Calculated properties

| crystal | space group | functional | Pugh's ratio B/G | longitudinal wave speed cL [km/s] | vt [km/s] | average elastic wave velocity vm [km/s] | Debye temperature θD [K] | lower limit of lattice thermal conductivity [W/(m·K)] |
|---|---|---|---|---|---|---|---|---|
| CuP4N7 | Pmn2_1 | r2SCAN | 1.48 | 8.75 | 5.21 | 5.77 | 759 | 2.1 |